DFT results

Heusler VCo$_{2}$Sn(110) slab, 6.3 Å thick film; PBEsol; mean distance to the closest neighbouring atom: 2.468 Å; separation of the film's two opposite outermost atomic planes: 4.745 Å; shortest nearest-neighbor distance: 2.415 Å
ordered HgSe$_{0.25}$S$_{0.75}$ (space group Pmm2, no. 25); PBEsol; calculated bandgap energy: 0.00 eV
ordered BaHf$_{0.25}$Ti$_{0.25}$Zr$_{0.5}$O$_{3}$ (space group I4/mmm, no. 139); MACE-MPA-0 (machine-learned potential); polycrystalline transverse sound velocity: 3.738 km s⁻¹; Debye temperature from elastic wave velocities: 504.6 K
Co1 Fe1 Pt2(110) slab (space group Pmmm, no. 47), 8.8 Å thick film; PBEsol; DOS within ~0.2 eV of E$_{F}$: 0.992 states/eV per atom; DOS spin polarization near E$_{F}$: -55.82 %; maximum local spin moment: 3.095 μ_B
RbKS3 (space group Cmc21), (100) surface, 14.7 Å film; PBEsol; specific surface energy: 0.27 J/m2
Hf1 Si2 Ta1 (space group P4/mmm, no. 123), neutral hafnium on the tantalum site (HfTa), 32 atoms/cell; PBEsol; DOS within ~0.4 eV of E$_{F}$: 0.485 states/eV per atom
clinopyroxene MgGeO3 (space group C2/c), (001) surface, 7.7 Å film; PBE; specific surface energy: 1.22 J/m2
Ni1 Pt1 Zn2(110) slab (space group Pmmm, no. 47), 6.4 Å thick film; PBEsol; DOS within ~0.2 eV of E$_{F}$: 0.508 states/eV per atom